Calculated properties

Task: estimate the HISS result for rhombohedral LaNa2CsCl6 (R3, No. 146).
Answer: calculated electronic band gap 7.19 eV